Computed values

When a C atom (in C2HF3O2; bonded to 2 O and C, and to C of the surface) of reacted CF3COOH (turned into C3H4F3O2 (with CH3 from the slab, on Si)) on α-cristobalite SiO2(101) with 2.4 OSiMe3 and 2.4 OH per nm² (coverage 0.61 per nm²) is calculated with PBEsol ΔSCF on r2SCAN+rVV10 geometries (remark: its lab check passed, but had no case like this; one of several forms of this termination; other products may be lower), the core-level C 1s binding energy (from the vacuum level of the adsorbate-free surface, calibrated to one measured line) is 293.53 eV.